Computed values

DD-PBE0 on HSE06 geometries run on alpha-aluminum(III) oxide, Zn–Zr complex (Zn_Al–Zr_Al), charge +1, spin 1/2, about C1 symmetry, nucleus: Al with 6 O at 1.85 to 2.02 Å, 2.02 Å from the atom with the most spin finished: quadrupole coupling constant CQ(²⁷Al) = 4.24 MHz, spin density integrated over the atom's Voronoi cell = -0.005 electrons
HSE06 run on wurtzite aluminium nitride [P6_3mc, No. 186], Ti–Zr complex (Ti_Al–Zr_Al), charge 0, spin 1, about Cs symmetry, nucleus: Al with 4 N at 1.83 to 1.90 Å, 3.23 Å from the atom with the most spin, mean of 2 alike (remark: the ground state is unsure) finished: quadrupole coupling constant CQ(²⁷Al) = 3.51 MHz, quadrupole asymmetry parameter = 0.48, spin density integrated over the atom's Voronoi cell = 0.014 electrons, integrated s spin density inside the atomic PAW sphere = 0.003 electrons, PAW-sphere p spin population of the atom = 0.005 electrons, d-orbital spin population in the atom's PAW sphere = 0.002 electrons